{"compound": "Sc2FeSn4Ge2", "space_group": "I4/mmm", "method": "r2SCAN", "VRH shear modulus G [GPa]": 30.71, "aggregate Young's modulus Y (VRH) [GPa]": 81.80, "elastic modulus C11 [GPa]": 107.4, "elastic modulus C12 [GPa]": 64.53, "elastic modulus C13 [GPa]": 57.86, "elastic modulus C33 [GPa]": 161.8}
{"compound": "Nb2Au4Cd3", "space_group": "P-3m1", "method": "PET-MAD-S 1.6 (machine-learned potential)", "VRH shear modulus G [GPa]": 30.03, "aggregate Young's modulus Y (VRH) [GPa]": 83.30, "elastic modulus C11 [GPa]": 201.6, "elastic modulus C12 [GPa]": 106.6, "elastic modulus C13 [GPa]": 84.23, "elastic modulus C33 [GPa]": 164.2}
{"compound": "Mo4Re", "space_group": "I4/m", "method": "PET-OMat-S (machine-learned potential)", "VRH shear modulus G [GPa]": 116.2, "aggregate Young's modulus Y (VRH) [GPa]": 303.6, "elastic modulus C11 [GPa]": 422.1, "elastic modulus C12 [GPa]": 189.7, "elastic modulus C13 [GPa]": 175.4, "elastic modulus C33 [GPa]": 436.0}
{"compound": "Bi2SbSe4", "space_group": "Imma", "method": "PET-OMat-S (machine-learned potential)", "VRH shear modulus G [GPa]": 17.06, "aggregate Young's modulus Y (VRH) [GPa]": 44.97, "Poisson's ratio (Voigt–Reuss–Hill average)": 0.318, "longitudinal sound speed in the polycrystalline material [km s⁻¹]": 3.083, "polycrystalline transverse sound velocity [km s⁻¹]": 1.593, "θD^el [K]": 170.5}